DFT results

| formula | symmetry | functional | energy above competing phases [meV/atom] |
|---|---|---|---|
| La4SbO4I | C2/m | r2SCAN+D4 | 10 |